compound; space group; measured; theory; remark; result
Cs2AgNiF6; Pmc21; -; r2SCAN+U; -; E_f -2.33 eV/atom
LiCrMo2O8; P2; -; r2SCAN+U; -; volumetric mass density 4.97 g cm⁻³
Cs2TlBiF6; Fm-3m; -; r2SCAN; -; "volumetric mass density 5.61 g cm⁻³; ΔE vs. competing phases 26 meV/atom; E_coh per atom 3.69 eV/atom"
La2AgAl2Si; C2/m; -; r2SCAN; -; V/N 21.7 Å³ per atom
Ca(OH)2; Pnma; -; PBE; -; total magnetic moment per atom 0.00 μB/atom
CrMnAs; P4/nmm; -; PBE; -; total magnetic moment per atom 0.00 μB/atom
Rb2Mn5O10; C2/m; -; r2SCAN; -; E_f -2.05 eV/atom
Hf2Cr3Fe; R-3m; -; PBE; -; "shear modulus 66.1 GPa; elastic modulus (E) 177 GPa"
LaHgGa; P6_3mc; -; r2SCAN; -; V/N 25.2 Å³ per atom
NaAuI4; F222; -; PBE; -; V/N 100.7 Å³ per atom
Ta3Fe5B2; P4/mbm; -; r2SCAN; -; E_f -0.26 eV/atom
Ti3SnH; Pm-3m; -; r2SCAN; -; calculated VBM–CBM gap 0.00 eV
MgGe(BO3)2; P2/c; -; r2SCAN; -; calculated min. direct gap 4.34 eV
SrFe2Ni3; P6/mmm; -; r2SCAN; -; V/N 15.0 Å³ per atom
PbHfO3; Pnma; -; r2SCAN; -; "volumetric mass density 9.62 g cm⁻³; ΔE vs. competing phases 112 meV/atom; E_coh per atom 6.21 eV/atom"
TiV2O7; Amm2; -; r2SCAN; -; "volumetric mass density 2.07 g cm⁻³; ΔE vs. competing phases 68 meV/atom; E_coh per atom 6.07 eV/atom"
MoPt2Si3; Pmc2_1; -; r2SCAN; -; E_f -0.65 eV/atom
Hf2FeBe; Fm-3m; -; r2SCAN; -; V/N 15.7 Å³ per atom
CsLaCdTe3; Cmcm; density = 5.404 g/cm³ (orthorhombic, calculated from X-ray cell); r2SCAN; -; "volumetric mass density 5.17 g cm⁻³; ΔE vs. competing phases -22 meV/atom; E_coh per atom 3.47 eV/atom"
antiperovskite Lu3InN; -; -; r2SCAN; -; "volumetric mass density 10.67 g cm⁻³; ΔE vs. competing phases -61 meV/atom; DOS(EF) 0.38 per eV per atom"
Li4YCl5; P63/mmc; -; HSE06; -; calculated min. direct gap 1.62 eV
CsMo2FeAs3; P2_1/m; -; r2SCAN+rVV10; the magnetic order is undecided; "maximum on-site magnetic moment 2.41 μB; magnetization 0.00 T; magnitude of the spin polarisation of the Fermi-level density of states 0.0 %; FM stabilisation energy against the most favourable competing order -2 meV per magnetic atom"
KNi2F6; I-4m2; -; HSE06; -; total magnetic moment per atom 0.00 μB/atom
LiNiVF7; P-1; -; r2SCAN+U; -; "maximum on-site magnetic moment 1.73 μB; magnetization 0.00 T; FM stabilisation energy against the most favourable competing order -7 meV per magnetic atom"